Simulation summary

Crystal, Symmetry, Case, Theory, Result, experiment
Co3Ge2, P-6m2, "(11-20) surface, 7.8 Å film", DFT-PBEsol, mean nearest-neighbor separation 2.326 Å; vertical distance between the film's topmost and bottommost nuclei 6.068 Å; shortest interatomic distance d_min 2.216 Å, -
CdHgSeTe, P3m1, "(11-20) surface, 9.1 Å film", WC, VBM depth below vacuum 5.4 eV, -
rock-salt BaO, Fm-3m, "(001) surface, 13.7 Å film", HSE06@PBE, electron affinity (EA) 0.9 eV, BaO (Fm-3m): electron affinity = 1.3 eV
tetragonal TcReAg2O8, I-4, -, MACE-MPA-0 (machine-learned potential), ΔE_f -1.3 eV per atom, -
monoclinic GaInSe2, Cm, "2D sheet, 1 ML", HSE06@PBE, calculated smallest direct gap 2.554 eV, -
rhombohedral indium arsenide, R-3m, "ε_biaxial = +0.8%, strain plane (111)", DFT-PBEsol, mean density of states in a window of roughly ±0.4 eV centred on E_F 0.523 states/eV per atom, -
monoclinic Ga3ScO6, Cm, -, DFT-PBEsol, unit-cell parameter a 11.13 Å; b-axis length 3.049 Å; unit cell dimension c 6.459 Å; crystallographic density D_x 5.510 g/cm3; mean nearest-neighbor separation 1.921 Å; conventional unit cell angle β 105.8 deg, -
trigonal WTaS2Se2, P3m1, "neutral tantalum vacancy, 24-atom simulation cell", TPSS, mean density of states in a window of roughly ±0.4 eV centred on E_F 0.259 states/eV per atom, -